{"compound": "isolated Mo adatom on Cu(100) with 25% Ta in the top layer", "method": "RPBE", "remark": "the same calculation in r2SCAN+rVV10 missed its lab check on metal adatoms; the adatom is metastable, as it's lower once it enters or rearranges the surface; the adatom is partly embedded, or the surface buckles under it; the added element's arrangement is assumed", "adatom adsorption energy, E_ads = E(slab+atom) − E(slab) − E(atom) [eV]": -4.600}